r²SCAN run on rhombohedral Li3SrMnN3 in R-3 finished: hole mass (in the ab plane) = 5.1 m_e, hole mass (along c) = 13 m_e
r²SCAN run on tetragonal Mg3ZrAu4 in P4/mmm finished: sizes of spin moments (with spin-orbit coupling, Zr) = 0.46 μB
r²SCAN run on Sc8Te3 in C2/m finished: magnetisation = 0.008 T, spin polarisation at Fermi level = -6 %
r²SCAN+rVV10 run on orthorhombic La3SnN2 in Pmmn finished: resistivity times mean free path along worst axis = 91.9 ×10⁻¹⁶ Ω m²
r²SCAN run on monoclinic TiTa2NbC4 in P2/m finished: wavelength (dip in reflectance) = 480 nm, reflectance (dip in reflectance) = 31 %
r²SCAN+rVV10 run on monoclinic CrUS4 in P2/m finished: mean Bader basin volume (Cr) = 10.1 Å³, mean Bader basin volume (U) = 18.1 Å³, mean Bader basin volume (S) = 26.6 Å³
r²SCAN run on tetragonal YPtCuSn2 in I-4m2 finished: nearest neighbours (Cu–Sn) = 2.60 Å, nearest neighbours (Pt–Sn) = 2.60 Å, nearest neighbours (Y–Sn) = 3.39 Å
r²SCAN run on tetragonal Ta2RhPd in I4/mmm finished: bulk modulus = 240 GPa